Calculated properties

Within GGA-PBEsol, the (10-10) face of ZnBi2O6 (zinc bismuth oxide) (P-31m) (thickness t = 9.5 Å) is found to have a theoretical bandgap of 0.30 eV. In the lab, ZnBi2O6 (P42/mnm) shows a band gap of 1.8 eV (approximate, n-type conductor).
the Ta-Ir-Ga compound TaIr2Ga (I4/mmm) was studied in PET-MAD-S 1.6 (machine-learned potential), where its elastic tensor component C44 equals 93.58 GPa, its ν_VRH equals 0.305, its longitudinal wave speed c_L in a polycrystal equals 4.713 km/s, its polycrystalline shear wave velocity equals 2.495 km/s and its Debye temperature from elastic constants equals 335.6 K.
Within r2SCAN+SOC, W3NbSe5Te3 (Cm) is found to have a D(E) averaged from about 0.4 eV below to about 0.4 eV above E_F of 0.358 states/eV per atom.
the In-Sn compound InSn3 (I4/mmm) was studied in r2SCAN+rVV10+SOC (remark: doubtful), where its D(E) averaged from about 0.4 eV below to about 0.4 eV above E_F equals 0.469 states/eV per atom.
A neutral Au-site vacancy in Au-In-Sn compound AuInSn (P63mc) (relative to the pure elements, supercell of 24 atoms) was studied in PET-OMat-S (machine-learned potential), where its defect formation enthalpy ΔH_f equals 0.70 eV.
Cl replacing N in AgBC4N4 (P-43m) (1 in every 16 substituted) was studied in HSE, where its average distance from the impurity site to its closest neighbour equals 1.678 Å and its ΔV/V (per-atom volumes) equals 0.761 %.
AgCd2AlTe4 (I-42m) was studied in r²SCAN, where its E_form equals -0.50 eV atom⁻¹.
the Y-Pt-Ni compound YPtNi (P-62m) was studied in r²SCAN, where its D(E) averaged from about 0.2 eV below to about 0.2 eV above E_F equals 0.531 states/eV per atom.